Ti2CoNiSi2 [R3m] by OFR2 -> heat of formation -0.40 eV atom⁻¹
Co2AlSi2 [P-3m1, No. 164] by PBEsol -> heat of formation -0.62 eV atom⁻¹
FeV2S6 [C2/m, No. 12] by r²SCAN+D3(BJ) (remark: doubtful: it includes the strain energy of another functional's geometry) -> heat of formation -0.85 eV atom⁻¹
Bi4P3Se [Pm, No. 6] by PBEsol+D3(BJ) (remark: doubtful: it includes the strain energy of another functional's geometry) -> heat of formation -0.01 eV atom⁻¹
Y3PdAg2 [P4/mmm] by AM05 (remark: doubtful: it includes the strain energy of another functional's geometry) -> heat of formation -0.49 eV atom⁻¹
TiZrVTe6 [Cm, No. 8] by rVV10 -> heat of formation -0.56 eV atom⁻¹
Mn2Au3 [I4/mmm] by PBEsol -> heat of formation -0.01 eV atom⁻¹
Eu2Pd2Al [Fdd2, No. 43] by PET-OMat-S (machine-learned potential) -> heat of formation -0.76 eV atom⁻¹
W3VSe8 [P-6m2] by LDA (remark: doubtful: it includes the strain energy of another functional's geometry) -> heat of formation -0.62 eV atom⁻¹
LaAuS2 [Pc] by MACE-MPA-0+D3(BJ) (machine-learned potential) -> heat of formation -1.38 eV atom⁻¹
SeO2 [C2/c] by r²SCAN+D3(BJ) -> heat of formation -0.68 eV atom⁻¹; vs lab value: SeO2 (P42/mbc): formation enthalpy = -56.36 kcal/mol (291 K)
Ag2AlGaS2Te2 [C2] by PBEsol -> heat of formation -0.41 eV atom⁻¹
Ba3Au2Zn2P4 [P-3m1, No. 164] by HSE06 (remark: doubtful: it includes the strain energy of another functional's geometry) -> heat of formation -0.86 eV atom⁻¹
AuCd2GaS4 [I-42m, No. 121] by r2SCAN -> heat of formation -0.62 eV atom⁻¹
Zr2Ge [P4/nmm] by PBEsol+SOC (remark: doubtful: it includes the strain energy of another functional's geometry) -> heat of formation -0.73 eV atom⁻¹
CaIn2PbCl6 [R3, No. 146] by MS2 (remark: doubtful: it includes the strain energy of another functional's geometry) -> heat of formation -1.41 eV atom⁻¹
CsRb3Ir2Sb4 [Amm2, No. 38] by r2SCAN -> heat of formation -0.31 eV atom⁻¹
WRe3P6Sb2 [Cm, No. 8] by SevenNet-l3i5 (machine-learned potential) (remark: doubtful: it relaxed to a cell whose proportions differ from the given one's by over 8%) -> heat of formation -0.17 eV atom⁻¹
Hg8SeTe7 [Fmm2] by r2SCAN -> heat of formation -0.20 eV atom⁻¹
InAl4Sb5 [Imm2, No. 44] by r2SCAN -> heat of formation -0.26 eV atom⁻¹
MoW3NiSi7 [Pmm2, No. 25] by r2SCAN (remark: doubtful: it includes the strain energy of another functional's geometry) -> heat of formation 0.18 eV atom⁻¹
NdBiSbO4I [I4/mmm, No. 139] by PBEsol -> heat of formation -2.01 eV atom⁻¹
CaCd [Pnma, No. 62] by PET-MAD-S 1.6 (machine-learned potential) (remark: doubtful: it relaxed to a cell whose proportions differ from the given one's by over 8%) -> heat of formation -0.32 eV atom⁻¹
TaMo2C2 [R-3m] by RPA@PBEsol (remark: doubtful: it includes the strain energy of another functional's geometry) -> heat of formation -0.33 eV atom⁻¹
SrSnS3 [Pm-3m, No. 221] by MACE-MPA-0 (machine-learned potential) -> heat of formation -0.81 eV atom⁻¹
BaSr2CdTe4 [P2/m] by MS-PBEl -> heat of formation -1.37 eV atom⁻¹
Ca3Al2P4 [C2/c, No. 15] by PBEsol -> heat of formation -1.02 eV atom⁻¹
Au4Ga3Pb3 [P3m1, No. 156] by r2SCAN -> heat of formation -0.12 eV atom⁻¹
strontium stannate [P4/mbm, No. 127] by r2SCAN -> heat of formation -2.50 eV atom⁻¹
TiPt2S2Se4 [Cm, No. 8] by rev-vdW-DF2 -> heat of formation -0.67 eV atom⁻¹
SrCdF4 [Cmcm] by r2SCAN -> heat of formation -3.23 eV atom⁻¹
MnFe3Al2 [Cmmm, No. 65] by vdW-DF2 (remark: doubtful: it includes the strain energy of another functional's geometry) -> heat of formation -0.22 eV atom⁻¹